Simulation summary

1. PbZnTeO6 (space group P321): r²SCAN volume 12.0 Å³ per atom
2. La4Rh7Ga6 (space group Im-3m): r²SCAN bulk modulus 102 GPa
3. CaLaYO4 (space group Pnma): r²SCAN energy of formation -3.54 eV per atom
4. Mg2NBr (space group Pna21): r²SCAN volume 19.2 Å³ per atom
5. EuAg7Cd4InSn3Te12S4 (space group P1): r2SCAN+rVV10 (remark: the magnetic order is undecided) net moment 0.22 μB per atom
6. B2TeF6 (space group P21): r2SCAN+rVV10 energy above competing phases 35 meV/atom
7. Y3Ni (space group C2/m): r²SCAN volume 26.9 Å³ per atom
8. Tm7P3S6 (space group P-31m): r²SCAN electronic permittivity by r2SCAN 7.91
9. ilmenite-type MgSnO3: a fit to the RPA's screening (on r2SCAN's bands) inverse range of the screening 1.44 Å⁻¹
10. Cd6ZnSb2Te4 (space group C2), (11-2) slab: r2SCAN+rVV10 (remark: perhaps lowered by a distortion) surface energy 0.46 J/m²
11. Cs2GaPaSe5 (space group C2/m): r2SCAN+rVV10 net moment 0.00 μB per atom
12. Ta3Ir4Al2Sb3 (space group P-42m), (212) slab: r2SCAN+rVV10 surface energy 2.14 J/m²